Calculated properties

formula & symmetry & system & method & result \\
\hline
Sn3Ba2S8 & C2/m, No. 12 & - & r²SCAN+rVV10 & mass density 4.14 g/cm^3 \\
C5H3ClN2O2 & P21/c, No. 14 & - & r²SCAN+rVV10 & conduction-band effective mass along b 3.0 mₑ; electron effective mass in a direction tilted 4 degrees from the c axis 4.7 mₑ; electron effective mass at 4° from the normal to the bc plane 45 mₑ \\
TcNa2K3O6 & C2/m, No. 12 & - & hybrid DFT (HSE06) & calculated VBM–CBM gap 2.71 eV \\
AlCu2Mg6 & Immm, No. 71 & - & DFT (r2SCAN) & ΔEf -0.05 eV atom⁻¹ \\
CrAgGeSe3 & Cmcm, No. 63 & - & DFT (r2SCAN) & single-crystal elastic constant C44 16.7 GPa; single-crystal elastic constant C55 27.2 GPa; single-crystal elastic constant C66 24.8 GPa \\
MnLa2SbO7 & Imma, No. 74 & - & hybrid DFT (HSE06) & maximum magnitude of the atomic-sphere moment μ(Mn) 3.47 μ_B \\
FeSr2O4 & P21/c, No. 14 & - & r²SCAN+U & calculated minimum vertical gap between the valence and conduction bands 1.15 eV \\
Ag4Te3 & Fd-3m, No. 227 & - & r²SCAN+rVV10 & imaginary part of the dielectric constant due to interband transitions at 3 eV 4.9; imaginary part of the dielectric constant due to interband transitions at 5 eV 8.3 \\
NiCa3Sr & Pm-3m, No. 221 & - & DFT (r2SCAN) & minimum Ca–Ni interatomic distance 2.83 Å; minimum Sr–Ca interatomic distance 4.00 Å \\
CrW2Ta3 & Cmmm, No. 65 & - & DFT (r2SCAN) & Ta 5d PDOS at EF (states/eV/Ta atom) 0.47; W 5d PDOS at EF (states/eV/W atom) 0.64; Cr 3d PDOS at EF (states/eV/Cr atom) 1.06 \\
AlSc3 & Immm, No. 71 & - & DFT (r2SCAN) & small-sphere absorption in water over the 400–700 nm range 18 μm²/μm³; small-sphere absorption in water over the 700–1350 nm range 6.0 μm²/μm³ \\
Eu4AmO(BO3)3 & Cm & - & DFT (r2SCAN) & mean atomic volume 14.2 Å^3/atom \\
ZrLaO2N & Pnma, No. 62 & - & DFT (r2SCAN) & b-axis hole effective mass 0.32 mₑ; a-axis hole effective mass 10 mₑ; effective mass of holes in the c direction 16 mₑ \\
Sr2PtBr & P21/m & - & r²SCAN+rVV10 & reflectivity (450 nm) 28 %; reflectivity (550 nm) 30 %; reflectivity (633 nm) 31 %; reflectivity (650 nm) 32 % \\
Ca8RhAu2 & C2/m & - & DFT (r2SCAN) & density of states at the Fermi level 0.71 per eV per atom \\
MnLiF5 & Pmmn, No. 59 & - & r²SCAN+U & Mn 3d electron count per atom (filled states) 4.5; occupied Mn 3d band center relative to the valence band maximum -3.70 eV; F 2p electron count per atom (filled states) 5.6; occupied F 2p band center relative to the valence band maximum -2.01 eV \\
Ir2Fe & I4/mmm, No. 139 & Ir-193 Moessbauer spectrometry & DFT (r2SCAN) & Ir isomer shift δ (vs. Ir metal) 0.30 mm/s \\
SnSbSe2 & P21/m, No. 11 & - & r²SCAN+rVV10 & single-crystal elastic constant C46 -0.5 GPa \\
AlSr2SbTe5 & Cmc21, No. 36 & - & r²SCAN+rVV10 & single-crystal elastic constant C44 14.9 GPa; single-crystal elastic constant C55 31.7 GPa; single-crystal elastic constant C66 19.2 GPa \\
ordered Mg0.2Hg0.4Cd0.4Te & I-4m2, No. 119 & - & r²SCAN+rVV10 & K0 42 GPa \\
Bi2NiGeO6 & R3 & - & r²SCAN+U & average net Bader charge per Bi atom 1.96 e; average net Bader charge per Ni atom 1.35 e; average net Bader charge per Ge atom 2.50 e; average net Bader charge per O atom -1.30 e \\
rhombohedral Ti2CuS4 & - & - & DFT (r2SCAN) & reflectivity (450 nm) 35 %; reflectivity (550 nm) 39 %; reflectivity (633 nm) 39 %; reflectivity (650 nm) 39 % \\
BiCeO2Cl2 & P4mm, No. 99 & - & r²SCAN+U & average net Bader charge per Ce atom 2.13 e; average net Bader charge per Bi atom 1.94 e; average net Bader charge per O atom -1.29 e; average net Bader charge per Cl atom -0.75 e \\
Ca4RuN4 & P-1 & - & DFT (r2SCAN) & net spin moment 0.00 Bohr magnetons per atom \\